Calculated properties

* a-SiO2 (4.1 OH/nm²), etch step (*O)2Si(OH)2 + H2O(g) + H2O(g) → (*O)Si(OH)3 + *OH + H2O(g) (H2O breaking the Si-O back bond, with a second H2O as the proton's relay; once the site has reacted with 1 H2O), surface Si with pre-reaction bonds to O of 1.62, 1.63, 1.63 and 1.64 Å, of which the 1.63 Å one breaks, lateral cell area 1.45 nm²: r²SCAN+rVV10 (remark: one patch of a glass that a learned potential made; one site of one small amorphous model; the surface is metastable, as it has a lower form) highest occupied orbital energy ε_HOMO of the slab relative to E_vac (post-step, any volatile product removed) -7.85 eV, E_LUMO of the reacted slab (E_vac = 0, any gas product removed) -1.73 eV, shift in the out-of-plane dipole per cell relative to the pre-step surface (positive toward vacuum, after reaction and loss of any volatile product) 0.15 e Å
* bare 2×2-reconstructed Si(111) containing adatoms and rest atoms, following hydrogen adsorption to 10.4 × 10¹⁴ cm⁻², 1.53 nm² surface cell: HSE06//r²SCAN+rVV10 (remark: a rebuilt layer, which a real surface needn't reach; r2SCAN+rVV10 missed its lab check on level shifts) E_VBM − E_vac of the slab -5.15 eV, LUMO level of the slab relative to vacuum -3.46 eV